First-principles data

a-Al$_{2}$O$_{3}$ on a-SiO$_{2}$, Si atom (bonded to 3 O at 1.62 to 1.64 Å; 1.5 Å from the defect's centre; 5.5 Å into the amorphous SiO2 from the interface) at an O vacancy (charge 0; 5.9 Å into the amorphous SiO2 from the interface) in a stack
functional: HSE06 ΔSCF
remark: atoms' shifts narrowly missed their lab check; one small model of the interface; the frozen core made Si's shifts 12% too large in test molecules
E$_{B}$(Si 2p, with defect) − E$_{B}$(Si 2p, same atom without defect): -0.83 eV